Simulation summary

## Cu(111) (clean surface), surface Cu atom (bonded to 9 Cu, and to N and Co of the adsorbate; 0.1 Å below the adsorbate-free surface's top heavy atom) beside intact adsorbed Co(CO)3(NO), adsorbed at an areal density of 1.14/nm²
r²SCAN on r²SCAN+rVV10 geometries results
Bader charge on Cu in the ground state: 0.11 e
final-state partial charge on Cu from Bader analysis, including the charge of the core hole: 0.58 e

## reaction MoOCl4* + SiI3* → MoOCl3* + SiClI3* on Mo/Si-terminated tetragonal MoSi2(110)
harmonic transition-state theory on rev-vdW-DF2 results
remark: this method missed its lab check on barriers; close to its periodic image, so may depend on the cell's size
common logarithm of the rate constant of the forward reaction in s⁻¹ per site, at 200 °C and unit coverages: 1.2
common logarithm of the rate constant of the forward reaction in s⁻¹ per site, at 300 °C and unit coverages: 3.0
common logarithm of the rate constant of the forward reaction in s⁻¹ per site, at 400 °C and unit coverages: 4.3
log10 of the reverse reaction rate per site in s⁻¹ at unit coverages and 300 °C: 1.2